Computed values

Task: estimate the r2SCAN+rVV10 result for the reaction Ge-S + NH3 → Ge-NH2 + H-S of one molecule with one Ge-S bond in amorphous GeS2 (at one 2.42 Å bond picked for a low product, with the attacked Ge bonded to 2 S, and the leaving S to 2 Ge at an angle of 89° to the bond, with the molecule beside it, before it reacts) (remark: a learned potential made the glass).
Answer: Ge–S distance (attacked atom to leaving atom) 2.44 angstrom, distance between the attacked Ge and the N of the molecule 2.07 angstrom, interatomic distance between the reacting molecule's N and the migrating H 1.02 angstrom and separation between the departing sulfur and the hydrogen being transferred 2.96 angstrom